{"compound": "Cu3Al", "space_group": "Pmmn", "system": "0.2 atomic percent excess copper, in the setting with a shorter than b", "method": "PBEsol + transition-state theory with r2SCAN vibrations", "remark": "the same calculation in r2SCAN missed its lab check on diffusion in compounds; leaves out a mechanism that could be faster; a lower path may exist", "Arrhenius activation energy at 300 °C of the net-transport (not tracer) diffusivity of Cu (along c) [eV]": 2.09, "log10 of the net-transport (not tracer) diffusivity of Cu in cm²/s at 100 °C (along c)": -28.9, "log10 of the net-transport (not tracer) diffusivity of Cu in cm²/s at 300 °C (along c)": -19.1, "log10 of the net-transport (not tracer) diffusivity of Cu in cm²/s at 400 °C (along c)": -16.4}
{"compound": "CuAl", "space_group": "C2/m", "system": "Cu-rich by 0.2 at.%, β = 125°", "method": "PBEsol + transition-state theory with r2SCAN vibrations", "remark": "the same calculation in r2SCAN missed its lab check on diffusion in compounds; leaves out a mechanism that could be faster; a lower path may exist", "Arrhenius activation energy at 300 °C of the net-transport (not tracer) diffusivity of Cu (along a) [eV]": 1.89, "log10 of the net-transport (not tracer) diffusivity of Cu in cm²/s at 100 °C (along a)": -25.5, "log10 of the net-transport (not tracer) diffusivity of Cu in cm²/s at 300 °C (along a)": -16.5, "log10 of the net-transport (not tracer) diffusivity of Cu in cm²/s at 400 °C (along a)": -14.0}
{"compound": "CuAl2", "space_group": "I4/mcm", "system": "0.2 at% Al above stoichiometry", "method": "r2SCAN + transition-state theory with r2SCAN vibrations", "remark": "this method missed its lab check on diffusion in compounds; a lower path may exist", "Arrhenius activation energy at 300 °C of the net-transport (not tracer) diffusivity of Cu (in the basal plane) [eV]": 1.78, "log10 of the net-transport (not tracer) diffusivity of Cu in cm²/s at 100 °C (in the basal plane)": -26.1, "log10 of the net-transport (not tracer) diffusivity of Cu in cm²/s at 300 °C (in the basal plane)": -17.7, "log10 of the net-transport (not tracer) diffusivity of Cu in cm²/s at 400 °C (in the basal plane)": -15.4, "prefactor of the net-transport (not tracer) diffusivity of Cu (in the basal plane) [cm²/s]": 0.008, "activation volume of the net-transport (not tracer) diffusivity of Cu (in the basal plane) [atomic volumes]": 0.64}